Calculated properties

WMoSe2Te2 (Pm), +3.6% shear strain between [100] and [010] by PBE+D3(BJ) → mean distance to the closest neighbouring atom 2.608 Å, shortest Mo nearest-neighbour distance 2.513 Å, maximum first-shell bond length around molybdenum 2.893 Å
TaZrSi2 (Pmc21), cell parameters taken from HfZrSi2 by PBE → mean distance to the closest neighbouring atom 2.594 Å, average distance from the Ta site to its 7 nearest neighbors 2.773 Å
Au2AgIn (Pmm2), applied [001]–[100] shear of +2.4% by PBEsol → mean distance to the closest neighbouring atom 2.855 Å, shortest Ag nearest-neighbour distance 2.853 Å, maximum first-shell bond length around silver 2.960 Å
GaAs (P63mc), cell parameters taken from InAs by PBEsol → mean distance to the closest neighbouring atom 2.628 Å, average distance from the Ga site to its 4 nearest neighbors 2.632 Å
SnSiO4 (Pc), +3% uniaxial strain along [010], other dimensions held by PBEsol → mean distance to the closest neighbouring atom 1.686 Å, shortest Sn nearest-neighbour distance 1.940 Å, maximum first-shell bond length around tin 1.946 Å
InTe, 2D sheet by PBE → mean distance to the closest neighbouring atom 2.854 Å, thickness excluding van der Waals radii 5.594 Å, a 4.383 Å, average distance from the Te site to its 3 nearest neighbors 2.885 Å
Ge2Si5C5 (Cm), applied [010]–[100] shear of +2.25% by r2SCAN+D3(BJ) → mean distance to the closest neighbouring atom 1.827 Å, shortest Ge nearest-neighbour distance 1.896 Å, maximum first-shell bond length around germanium 2.967 Å
InI, 2D sheet, uniaxial strain εyy = +0.5%, y in-plane and ⊥ shortest lattice vector by PBE → mean distance to the closest neighbouring atom 3.239 Å, thickness excluding van der Waals radii 3.439 Å, shortest In nearest-neighbour distance 3.239 Å, maximum first-shell bond length around indium 3.502 Å, in-plane transverse strain -0.335 %
VSn2Se6 (P-3m1), applied [11-20]–[0001] shear of +2.25% by PBE+D3(BJ) → mean distance to the closest neighbouring atom 2.649 Å, shortest Sn nearest-neighbour distance 2.696 Å, maximum first-shell bond length around tin 2.710 Å
zincite (ZnO), applied [0001]–[11-20] shear of +5.4% by PBE → mean distance to the closest neighbouring atom 2.002 Å, shortest O nearest-neighbour distance 2.002 Å, maximum first-shell bond length around oxygen 2.013 Å
PbTiO3 (Pm-3m), cell parameters taken from PbHfO3 by PBE → mean distance to the closest neighbouring atom 2.250 Å, average distance from the Ti site to its 6 nearest neighbors 2.078 Å
CsRbCu2Hf2N4 (I-42m), +1.5% equibiaxial strain in (001), other strain components zero by PBE → mean distance to the closest neighbouring atom 2.307 Å, shortest Cu nearest-neighbour distance 2.095 Å, maximum first-shell bond length around copper 2.188 Å